Simulation summary

A silicon atom occupying a hafnium lattice site in m-HfO2 (net spin 1 μB at charge -1 and 0 μB at charge -2) was studied in r2SCAN meta-GGA (remark: the host also self-traps holes; from an extrapolated curve; such barriers missed their lab check, and real ones can be far lower), where its classical hole-capture energy barrier from the crossing of the configuration-coordinate curves, initial charge -2 equals 2.23 eV.